Computed values

CdMgS (Cd content 68.75%)–Zn0.5625Mg0.4375S0.75Se0.25 heterointerface on a (110) ZnSe0.8125Te0.1875 substrate by HSE06 + SOC → ΔEc (Zn0.5625Mg0.4375S0.75Se0.25 relative to Cd0.6875Mg0.3125S) 0.477 eV, ΔEv (Cd0.6875Mg0.3125S relative to Zn0.5625Mg0.4375S0.75Se0.25) -0.150 eV, computed Eg(Cd0.6875Mg0.3125S) 2.70 eV, computed Eg(Zn0.5625Mg0.4375S0.75Se0.25) 3.03 eV
ZnCdSe (Zn content 43.75%)–Zn0.1875Cd0.25Mg0.5625S0.625Se0.375 heterointerface on a (001) InP substrate by HSE06 + SOC → ΔEc (Zn0.1875Cd0.25Mg0.5625S0.625Se0.375 relative to Zn0.4375Cd0.5625Se) 0.620 eV, ΔEv (Zn0.4375Cd0.5625Se relative to Zn0.1875Cd0.25Mg0.5625S0.625Se0.375) 0.633 eV, computed Eg(Zn0.4375Cd0.5625Se) 1.68 eV, computed Eg(Zn0.1875Cd0.25Mg0.5625S0.625Se0.375) 2.94 eV
In0.25Ga0.75As/Al0.375Ga0.625As0.875Sb0.125 on GaAs(001) by HSE06 + SOC → ΔEc (Al0.375Ga0.625As0.875Sb0.125 relative to In0.25Ga0.75As) 0.551 eV, ΔEv (In0.25Ga0.75As relative to Al0.375Ga0.625As0.875Sb0.125) 0.0335 eV, computed Eg(In0.25Ga0.75As) 0.950 eV, computed Eg(Al0.375Ga0.625As0.875Sb0.125) 1.53 eV
K0.5Ag0.5TaO3/KTaO3 on K0.5Ag0.5TaO3(001) by a dielectric-dependent hybrid + SOC (remark: this method failed a lab check: barrier for electrons) → ΔEc (KTaO3 relative to K0.5Ag0.5TaO3) -0.0827 eV
Al0.625Ga0.375As0.4375P0.5625–Al0.25Ga0.75As0.375P0.625 heterointerface on a (001) GaAs substrate by HSE06 + SOC → ΔEc (Al0.25Ga0.75As0.375P0.625 relative to Al0.625Ga0.375As0.4375P0.5625) 0.125 eV, ΔEv (Al0.625Ga0.375As0.4375P0.5625 relative to Al0.25Ga0.75As0.375P0.625) -0.217 eV, computed Eg(Al0.625Ga0.375As0.4375P0.5625) 1.87 eV, computed Eg(Al0.25Ga0.75As0.375P0.625) 1.78 eV
HgMgSe (Hg content 25%)–AlSb heterointerface on a (110) GaSb substrate by HSE06 + SOC (remark: this method failed a lab check: barrier for electrons) → ΔEc (AlSb relative to Hg0.25Mg0.75Se) 1.15 eV
CdMgS (Cd content 93.75%)–ZnMgSe (Zn content 50%) heterointerface on a (001) ZnS0.4375Te0.5625 substrate by HSE06 + SOC → ΔEc (Zn0.5Mg0.5Se relative to Cd0.9375Mg0.0625S) 0.905 eV, ΔEv (Cd0.9375Mg0.0625S relative to Zn0.5Mg0.5Se) -0.253 eV, computed Eg(Cd0.9375Mg0.0625S) 2.21 eV, computed Eg(Zn0.5Mg0.5Se) 2.86 eV
InAsP (P content 62.5%)–ZnCdSe (Zn content 18.75%) heterointerface on a (110) GaSb substrate by HSE06 + SOC (remark: this method failed a lab check: barrier for electrons) → ΔEc (Zn0.1875Cd0.8125Se relative to InAs0.375P0.625) 0.176 eV
In0.25Ga0.75As0.3125Sb0.6875/Al0.5625Ga0.4375As0.125Sb0.875 on InAs(001) by HSE06 + SOC → ΔEc (Al0.5625Ga0.4375As0.125Sb0.875 relative to In0.25Ga0.75As0.3125Sb0.6875) 0.746 eV, ΔEv (In0.25Ga0.75As0.3125Sb0.6875 relative to Al0.5625Ga0.4375As0.125Sb0.875) 0.205 eV, computed Eg(In0.25Ga0.75As0.3125Sb0.6875) 0.336 eV, computed Eg(Al0.5625Ga0.4375As0.125Sb0.875) 1.29 eV
In0.5Ga0.5P/In0.5Al0.25Ga0.25As0.625P0.375 on GaAs(001) by HSE06 + SOC → ΔEc (In0.5Al0.25Ga0.25As0.625P0.375 relative to In0.5Ga0.5P) -0.152 eV, ΔEv (In0.5Ga0.5P relative to In0.5Al0.25Ga0.25As0.625P0.375) -0.295 eV, computed Eg(In0.5Ga0.5P) 1.94 eV, computed Eg(In0.5Al0.25Ga0.25As0.625P0.375) 1.49 eV
Ge–SiGe (Ge content 21.875%) heterointerface on a (110) Si0.125Ge0.875 substrate by HSE06 + SOC → ΔEc (Si0.78125Ge0.21875 relative to Ge) -0.315 eV, ΔEv (Ge relative to Si0.78125Ge0.21875) 0.515 eV, computed Eg(Ge) 0.676 eV, computed Eg(Si0.78125Ge0.21875) 0.875 eV
GaAsSb (Sb content 18.75%)–GaAsSb (Sb content 81.25%) heterointerface on a (001) GaAs0.5Sb0.5 substrate by HSE06 + SOC → ΔEc (GaAs0.1875Sb0.8125 relative to GaAs0.8125Sb0.1875) 0.432 eV, ΔEv (GaAs0.8125Sb0.1875 relative to GaAs0.1875Sb0.8125) -0.402 eV, computed Eg(GaAs0.8125Sb0.1875) 0.603 eV, computed Eg(GaAs0.1875Sb0.8125) 0.633 eV
Ge–AlGaAs (Al content 56.25%) heterointerface on a (110) Ge substrate by HSE06 + SOC (remark: this method failed a lab check: barrier for electrons) → ΔEc (Al0.5625Ga0.4375As relative to Ge) 0.276 eV
AlAsP (P content 18.75%)–InAlAs (In content 25%) heterointerface on a (001) AlAs0.8125P0.1875 substrate by HSE06 + SOC → ΔEc (In0.25Al0.75As relative to AlAs0.8125P0.1875) 0.117 eV, ΔEv (AlAs0.8125P0.1875 relative to In0.25Al0.75As) -0.355 eV, computed Eg(AlAs0.8125P0.1875) 1.99 eV, computed Eg(In0.25Al0.75As) 1.75 eV
In0.875Ga0.125As0.125P0.875/Al0.1875Ga0.8125As0.375P0.625 on GaAs(001) by HSE06 + SOC → ΔEc (Al0.1875Ga0.8125As0.375P0.625 relative to In0.875Ga0.125As0.125P0.875) 0.366 eV, ΔEv (In0.875Ga0.125As0.125P0.875 relative to Al0.1875Ga0.8125As0.375P0.625) 0.0554 eV, computed Eg(In0.875Ga0.125As0.125P0.875) 1.33 eV, computed Eg(Al0.1875Ga0.8125As0.375P0.625) 1.76 eV
Ge/Al0.8125Ga0.1875As0.4375P0.5625 on Ge(110) by HSE06 + SOC (remark: this method failed a lab check: barrier for electrons) → ΔEc (Al0.8125Ga0.1875As0.4375P0.5625 relative to Ge) -0.0278 eV
AlN–AlGaN (Al content 68.75%) heterointerface on a (0001) AlN substrate by HSE06 + SOC → ΔEc (Al0.6875Ga0.3125N relative to AlN) -0.562 eV, computed Eg(AlN) 5.64 eV, computed Eg(Al0.6875Ga0.3125N) 4.80 eV
Si0.46875Ge0.53125/Ge on Si0.6875Ge0.3125(001) by HSE06 + SOC → ΔEc (Ge relative to Si0.46875Ge0.53125) 0.199 eV, ΔEv (Si0.46875Ge0.53125 relative to Ge) -0.493 eV, computed Eg(Si0.46875Ge0.53125) 0.911 eV, computed Eg(Ge) 0.616 eV
GaAs–Al0.125Ga0.875As0.3125P0.6875 heterointerface on a (001) GaAs substrate by HSE06 + SOC → ΔEc (Al0.125Ga0.875As0.3125P0.6875 relative to GaAs) 0.140 eV, ΔEv (GaAs relative to Al0.125Ga0.875As0.3125P0.6875) 0.252 eV, computed Eg(GaAs) 1.30 eV, computed Eg(Al0.125Ga0.875As0.3125P0.6875) 1.70 eV
Si/Si0.0625Ge0.9375 on Si(001) by HSE06 + SOC → ΔEc (Si0.0625Ge0.9375 relative to Si) 0.359 eV, ΔEv (Si relative to Si0.0625Ge0.9375) -0.983 eV, computed Eg(Si) 1.12 eV, computed Eg(Si0.0625Ge0.9375) 0.498 eV
Hg0.5625Mg0.4375Se0.1875Te0.8125/MgS0.3125Se0.125Te0.5625 on MgSe0.1875Te0.8125(001) by HSE06 + SOC → ΔEc (MgS0.3125Se0.125Te0.5625 relative to Hg0.5625Mg0.4375Se0.1875Te0.8125) 1.20 eV, ΔEv (Hg0.5625Mg0.4375Se0.1875Te0.8125 relative to MgS0.3125Se0.125Te0.5625) 0.676 eV, computed Eg(Hg0.5625Mg0.4375Se0.1875Te0.8125) 0.943 eV, computed Eg(MgS0.3125Se0.125Te0.5625) 2.81 eV
K0.5Ag0.5SbO3–KTaO3 heterointerface on a (001) KTaO3 substrate by a dielectric-dependent hybrid + SOC (remark: this method failed a lab check: barrier for electrons) → ΔEc (KTaO3 relative to K0.5Ag0.5SbO3) 2.16 eV
Al0.9375Ga0.0625As0.3125P0.6875–GaPSb (Sb content 18.75%) heterointerface on a (001) AlAs0.25P0.75 substrate by HSE06 + SOC → ΔEc (GaP0.8125Sb0.1875 relative to Al0.9375Ga0.0625As0.3125P0.6875) 0.429 eV, ΔEv (Al0.9375Ga0.0625As0.3125P0.6875 relative to GaP0.8125Sb0.1875) -0.893 eV, computed Eg(Al0.9375Ga0.0625As0.3125P0.6875) 2.09 eV, computed Eg(GaP0.8125Sb0.1875) 1.62 eV
Si0.25Ge0.6875Sn0.0625–Si heterointerface on a (001) Si substrate by HSE06 + SOC → ΔEc (Si relative to Si0.25Ge0.6875Sn0.0625) -0.223 eV, ΔEv (Si0.25Ge0.6875Sn0.0625 relative to Si) 0.955 eV, computed Eg(Si0.25Ge0.6875Sn0.0625) 0.390 eV, computed Eg(Si) 1.12 eV